1. TlAgGeSe3 in P2_1/m, #11: r2SCAN+rVV10 computed min. direct gap (incl. SOC) 0.42 eV
2. Rb2NbI5Br in I4mm, #107: r2SCAN+rVV10 computed minimum direct energy gap 0.47 eV, computed band gap in the presence of spin-orbit coupling 0.44 eV
3. Sr3CaI8 in R-3m, #166: r2SCAN+rVV10 shifted to the HSE06 gap refractive index in the long-wavelength limit 1.88, high-frequency dielectric constant ε_∞ 3.54, index of refraction at 589 nm 1.93, long-wavelength Δn 0.017, birefringence value (Δn) at λ = 589 nm 0.018, Abbe number V_d 25
4. Mg14FeSn in Amm2, #38: DFT-r2SCAN partial DOS of Fe 3d states at E_F per eV and Fe atom 0.80, partial DOS of Sn 5s states at E_F per eV and Sn atom 0.049, partial DOS of Sn 5p states at E_F per eV and Sn atom 0.38